Simulation summary

At the r²SCAN shifted to the HSE06 gap level, RhF3 [C2/c] shows a long-wavelength refractive index of 2.12, a high-frequency dielectric constant ε_∞ of 4.49, a refractive index at 589 nm of 2.39, an optical birefringence (λ → ∞) of 0.212, a Δn(589 nm) of 0.505 and a lowest photon energy with direct absorption coefficient α_dir ≥ 1 μm⁻¹ of 2.46 eV. At the r²SCAN+rVV10 shifted to the HSE06 gap level, AlCrSe3 [Cmc21] shows a long-wavelength refractive index of 2.86, a high-frequency dielectric constant ε_∞ of 8.16, a refractive index at 589 nm of 3.39, an optical birefringence (λ → ∞) of 0.147, a Δn(589 nm) of 0.371 and a lowest photon energy with direct absorption coefficient α_dir ≥ 1 μm⁻¹ of 1.69 eV. At the r²SCAN+rVV10 shifted to the HSE06 gap level, CuLaSrTe2S [Cmcm] shows a long-wavelength refractive index of 2.79, a high-frequency dielectric constant ε_∞ of 7.80, a refractive index at 589 nm of 3.24, an optical birefringence (λ → ∞) of 0.045, a Δn(589 nm) of 0.234 and a lowest photon energy with direct absorption coefficient α_dir ≥ 1 μm⁻¹ of 1.95 eV. At the r²SCAN shifted to the HSE06 gap level, UPbLiS4 [Imma] shows a long-wavelength refractive index of 2.82, a high-frequency dielectric constant ε_∞ of 7.97, a refractive index at 589 nm of 3.21, an optical birefringence (λ → ∞) of 0.257, a Δn(589 nm) of 0.188 and a lowest photon energy with direct absorption coefficient α_dir ≥ 1 μm⁻¹ of 1.66 eV.